First-principles data

1. RuAsTe [P21/c]: G0W0 with spin-orbit coupling calculated band gap 0.56 eV
2. La3Ge2Si2 [No. 71]: r²SCAN calculated band gap 0.00 eV
3. CaSi6N8 [No. 44]: HSE06 calculated band gap 4.44 eV
4. antifluorite Rb2O [Fm-3m]: r²SCAN calculated band gap 1.83 eV
5. BiMo2O10 [No. 11]: HSE06 calculated band gap 3.20 eV
6. Sr2AsI [R-3m]: HSE06 calculated band gap 2.10 eV
7. spinel Sn3N4 [Fd-3m]: HSE06 calculated band gap 1.77 eV [measured: band gap = 1.55 eV (γ, spinel)]
8. scheelite strontium tungstate: GW (G0W0@HSE06) calculated band gap 7.40 eV